Q: What does r2SCAN give for a Ca atom occupying a Na lattice site in elpasolite LaNaCs2Cl6 (Fm-3m) (substituted fraction x = 1/4) (remark: doubtful: two programs disagree under PBEsol)?
A: The calculated largest gap near EF is 5.547 eV.

Task: estimate the RS-DDH result for an Ag atom occupying a Cu lattice site (site 2 of 2) in VCu3S2Te2 (Cmm2) (substituted fraction x = 1/12).
Answer: calculated largest gap near EF 1.244 eV and calculated ε(lowest unoccupied) − ε(highest occupied) 1.244 eV

Task: estimate the r2SCAN result for a Se atom occupying a Te lattice site (site 2 of 8) in Cd7MgTe8 (R3m) (substituted fraction x = 1/24).
Answer: calculated largest gap near EF 1.230 eV and calculated ε(lowest unoccupied) − ε(highest occupied) 1.230 eV

Q: What does r2SCANh give for neutral Cd on the Zn site (site 4 of 5) in Zn5CdS2Se4 (P3m1) (36-atom supercell)?
A: The calculated largest gap near EF is 2.344 eV and the calculated ε(lowest unoccupied) − ε(highest occupied) is 2.344 eV.